Computed values

Crystal; Space group; Method; Remark; E_mix (ref. Ga2S2Te and Ga2S2Se, both R-3m) [meV atom⁻¹]
monoclinic Ga6S6TeSe2; C2/m, #12; r²SCAN+D3(BJ); doubtful: it includes the strain energy of another functional's geometry; 13.42